* rhombohedral CrF3 (chromium(III) fluoride) (R-3c, No. 167), neutral vacant fluorine site, simulation box of 32 atoms: LDA calculated gap between the highest occupied and lowest unoccupied levels 0.066 eV
* trigonal Sn2SiGe3 (P3m1, No. 156), neutral vacant silicon site (next to 4 Sn), simulation box of 36 atoms: HSE06 (remark: doubtful: the step to a band edge, which was taken from another method's bands, may not hold here) calculated gap between the highest occupied and lowest unoccupied levels 0.000 eV
* rhombohedral ordered Ga0.75Al0.25Sb (R3m, No. 160), titanium-for-gallium substitution (site 1 of 3), site fraction 1/12: r²SCAN calculated gap between the highest occupied and lowest unoccupied levels 0.000 eV
* monoclinic NaFeO2 (sodium ferrite) (C2/m, No. 12), silver-for-sodium substitution, site fraction 1/8: PBE calculated gap between the highest occupied and lowest unoccupied levels 0.000 eV